We ran BLYP on MgPb2S3 in Immm and found that its effective mass of electrons is 0.28 m0.
We ran EV93 on As2In6P3Sb in Pmm2 and found that its effective mass of electrons is 0.04 m0.
When PbSe3TeZn3 in R3m is calculated with DFT (r2SCAN) (remark: doubtful: the gap is so narrow that the bands may be inverted), the effective mass of electrons is 0.61 m0.
We ran r2SCAN+D3(BJ) on BaLa2O6Sn in R3 and found that its effective mass of electrons is 0.53 m0.
When Al2AsSb in R3m is calculated with DFT (PBEsol), the effective mass of electrons is 0.10 m0.
When Hf2SSe5Zr in P3m1 is calculated with HSE06+D3(BJ), the effective mass of electrons is 0.45 m0.
We ran DFT (r2SCAN) on CaF10SrTi2 in C2 (remark: doubtful) and found that its effective mass of electrons is 4.92 m0.
When SnAs2O6F2 in P-3m1 is calculated with GAM, the effective mass of electrons is 0.43 m0.
When Mg2ZrO4 in C2/m is calculated with TM, the effective mass of electrons is 0.67 m0.
When Ca4MgO6Zn in C2/m is calculated with BEEF-vdW, the effective mass of electrons is 0.43 m0.
When Cd4HgS5 in I-4m2 is calculated with DFT (PBEsol), the effective mass of electrons is 0.08 m0.
We ran hybrid DFT (HSE06) on Ag2GeS2Se2Zn in Fmm2 and found that its effective mass of electrons is 0.15 m0.